Calculated properties

PBEsol predicts that Br₅FeLi₂ (Cm, no. 8) has a ⟨dNN⟩ (Fe site, 5-fold coordination) of 2.457 Å.